[MACE-MPA-0 (machine-learned potential)] ZnTiO2Cl2, Br substituting for Cl (next to 2 Ti) in a sheet, 1 in 8: substitutional energy = 0.44 eV
[MACE-MPA-0 (machine-learned potential)] GaAlS2Te [Imm2, #44], substitutional Bi impurity at the Te site (BiTe) (next to 2 Ga), 1 in every 6 substituted: substitutional energy = 1.05 eV